Computed values

W3Ta3Al2 [Pmm2] / DFT (r2SCAN) / incompressibility 224 GPa
Pt2 Se2 Y7(010) surface [Imm2, orthorhombic], 7.5 Å slab / optB88-vdW / density of electronic states g(E) within roughly 0.2 eV on either side of the Fermi level 1.188 states/eV per atom
Y2Pt4InGa [P-3m1], (10-10) surface, 7.7 Å film / hybrid DFT (HSE06) / computed electronic band gap 0.00 eV
Cu1 S2 Se1 Y4 [P2/m, monoclinic] / HISS / density of electronic states g(E) within roughly 0.4 eV on either side of the Fermi level 0.423 states/eV per atom
Co3 Cu3 Pt1(11-20) surface [R3m, rhombohedral], 3.8 Å slab / EAM (force field) / surface energy σ 2.21 J/m2
YScCu [P4/nmm] / r²SCAN+SOC / density of electronic states g(E) within roughly 0.2 eV on either side of the Fermi level 1.171 states/eV per atom
Li1 Na4 O5 Sb1 [Cm, monoclinic] / DFT-PBEsol / E_f -1.64 eV/atom
La3NOS2 [C2/m] / DFT-PBEsol (remark: without LO-TO splitting) / highest Γ-point phonon frequency 530 1/cm